First-principles data

- niningerite (MgS), neutral vacant sulfur site (Va_S), sulfur-rich, 32 atoms/cell: PBE+D3 ΔE_f 4.5 eV
- niobium molybdenum tungsten selenide NbMo2WSe8 in Pmm2: rSCAN near-Fermi-level density of states (DOS, window half-width ≈ 0.4 eV) 0.260 states/eV per atom
- iron chloride FeCl2 in P4_2/mnm: PW91 (remark: not the ground state) near-Fermi-level density of states (DOS, window half-width ≈ 0.2 eV) 1.211 states/eV per atom, spin polarization near the Fermi level -100 %, max. atomic spin moment m_s 3.521 μB; vs measured: FeCl2 (hexagonal, R-3m): ordered moment 4.4 μB (for Fe, neutron diffraction)
- CdZn2S3 in I-4m2, (100) surface, 5.9 Å film: RPBE IP 5.8 eV
- SnGeSi2O8 in Immm: DFT (r2SCAN) (remark: doubtful: two programs disagree under PBEsol) incompressibility 268 GPa
- magnesium tungsten boride Mg2WB6 in P6/mmm, cadmium-on-magnesium substitution (Cd_Mg), 1 out of 8: DFT (PBEsol) near-Fermi-level density of states (DOS, window half-width ≈ 0.4 eV) 0.227 states/eV per atom
- hafnium zirconium sulfide Hf3ZrS8 in P-3m1, ultrathin sheet, thickness 1 layer: PBE0@PBE calculated E_g 2.8 eV
- In2SeS in R3m, antimony-on-sulfur substitution (Sb_S) (site 1 of 2), 1 out of 8: r2SCAN+D3(BJ) length of lattice vector a 4.003 Å, c 49.24 Å, avg. dopant–NN distance (3 neighbors) 2.737 Å, volume change per atom 1.976 %
- alpha-cristobalite SiO2(100) surface, t_film = 12.7 Å: PBE0@PBE electron affinity (EA) 3.7 eV; vs measured: SiO2 (amorphous): electron affinity 0.9 eV (300 K, approximate)
- InAlPAs in Pmm2, magnesium-on-aluminum substitution (Mg_Al), 1 out of 8: DFT (r2SCAN) length of lattice vector a 4.086 Å, unit cell dimension b 4.113 Å, c 5.808 Å, avg. dopant–NN distance (4 neighbors) 2.552 Å, volume change per atom 1.032 %
- tantalum titanium silicide Ta3TiSi8 in C222, arsenic-on-silicon substitution (As_Si) (next to 5 Si, 3 Ta and 2 Ti), 12.5% As-doped: DFT (r2SCAN) length of lattice vector a 8.641 Å, unit cell dimension b 8.588 Å, c 4.776 Å, avg. dopant–NN distance (10 neighbors) 2.751 Å, volume change per atom 2.731 %
- Bi2Te2S in R3m, ultrathin sheet, thickness 1 layer: DFT (PBEsol) (remark: doubtful) IP 5.3 eV